First-principles data

## dried amorphous SiO2, with strained, exposed Si and 1.4 free OH per nm², C atom (bonded to H and 2 C; C-C 1.37 to 1.44 Å) of intact adsorbed pyrrole, coverage 0.69 per nm²
r2SCAN ΔSCF on r2SCAN+rVV10 geometries results
remark: not checked against measurements; one small patch, and a learned potential made the glass; the surface is metastable, as it has a lower form; less sure, as electrons probably drifted into a level that the hole pulls down
core-level C 1s binding-energy shift (relative to C bonded to H and 2 C in gaseous pyrrole): 1.69 eV
final-state (screening) part of the C 1s shift (relative to C bonded to H and 2 C in gaseous pyrrole): -1.08 eV

## clean Ru(0001), C atom (bonded to H and C, and to 3 Ru of the surface; one of 2 alike) of intact adsorbed C2H2, coverage = 0.99/nm2
r2SCAN ΔSCF on r2SCAN+rVV10 geometries results
remark: not checked against measurements
shift in carbon 1s binding energy from that of carbon bonded to hydrogen and carbon in C2H2 vapour, once the work function of the surface without the adsorbate is added: -2.45 eV
initial-state part of the C 1s shift (relative to C bonded to H and C in gaseous C2H2, after adding the adsorbate-free surface's work function): 1.98 eV
final-state (screening) part of the C 1s shift (relative to C bonded to H and C in gaseous C2H2, after adding the adsorbate-free surface's work function): -4.43 eV